ZrTaSn (I4/mmm); DFT (r2SCAN) (remark: metallic, and in good metals electrons carry most of the heat); ratio of bulk modulus to shear modulus: 2.98; longitudinal elastic wave velocity (vl): 4.43 km/s; shear-wave speed cs: 2.13 km/s; Debye sound velocity vD: 2.40 km/s; Debye temperature (ΘD): 258 K; minimum lattice thermal conductivity: 0.63 W m-1 K-1